## Ba2Ge (Pnma), +1% uniaxial strain along [100]
DFT-PBE results
longest Ba–X distance (X = first-shell neighbor): 3.671 Å
average Poisson strain: -0.277 %

## Ba<sub>2</sub>ZrTiO<sub>6</sub> (#38), +3% biaxial strain in the (001) plane
DFT-PBEsol results
longest Ba–X distance (X = first-shell neighbor): 3.023 Å
lattice strain Δd/d<sub>0</sub> of the (001) planes: -1.867 %

## Ba<sub>4</sub>Ti<sub>3</sub>O<sub>10</sub> (#64), +1.2% uniaxial strain along [010]
DFT-PBEsol results
longest Ba–X distance (X = first-shell neighbor): 2.916 Å
average Poisson strain: -0.220 %

## CsBaI<sub>3</sub> (#62), -2.25% uniaxial strain along [001]
DFT (r2SCAN) results
longest Ba–X distance (X = first-shell neighbor): 3.729 Å
average Poisson strain: 0.674 %